First-principles data

1. RhCoCr2 [No. 47]: r2SCAN unscreened Drude ħω_p 3.75 eV, position of the lowest plasmon resonance 11.59 eV, solar-weighted absorptance of an optically thick sample 36 %, luminous transmittance T_lum for a 10 nm thin film 15 %, average interband ε₂ between 800 and 2500 nm 54
2. falottaite (MnC2O4·3H2O): r2SCAN+U+rVV10 avg. spin mag. moment per Mn (own + induced) 5 μB
3. HfInCuS3 [No. 63]: r2SCAN electron m* (∥ a) 0.29 m₀, electron effective mass along the c axis 1.6 m₀, m_e*[010] 3.7 m₀
4. Cr2GaNa3S6 [No. 12]: r2SCAN shifted to the HSE06 gap refractive index extrapolated to infinite wavelength 2.53, ε_∞ 6.39, n(589 nm) 2.74, long-wavelength refractive-index anisotropy 0.257, refractive-index anisotropy at 589 nm 0.363, Abbe number V_d 8.0
5. PuKSe4 [No. 125]: r2SCAN+rVV10 occupied Se 4p band center relative to the valence band maximum -2.90 eV
6. RuTh6Te2 [No. 189]: r2SCAN+rVV10 distance between the nearest thorium and ruthenium atoms 2.87 Å, distance between the nearest thorium and tellurium atoms 3.26 Å
7. La3Y2Au3 [Immm]: r2SCAN λ at the reflectance dip 650 nm, R at the reflectance dip 55 %
8. Al2Ni4TiHf [No. 123]: r2SCAN V/N 13 Å^3/atom